Calculated properties

Within r2SCAN, monoclinic AlNbO4 (C2/m) (+1.5% uniaxial strain along [010]) is found to have a wavenumber of the lowest-lying optical phonon at the Brillouin zone centre (negative if imaginary) of 117.2 1/cm, an average high-frequency dielectric constant of 3.906 and a long-wavelength refractive index n_∞ averaged over polarisation directions of 1.976.